First-principles data

| compound | symmetry | system | method | remark | ΔH<sub>f</sub> [eV per atom] |
|---|---|---|---|---|---|
| WTiTe<sub>4</sub> (tungsten titanium telluride) | - | isolated sheet | WC | - | -0.27 |
| AgTlSe2 | R3m | - | GGA-PBEsol | - | -0.12 |
| Al4GaInN6 | Cm | - | revPBE | doubtful: it includes the strain energy of another functional's geometry | -0.82 |
| Zn2CdMn3Te6 | P312 | - | SevenNet-l3i5 (machine-learned potential) | not the ground state | -0.14 |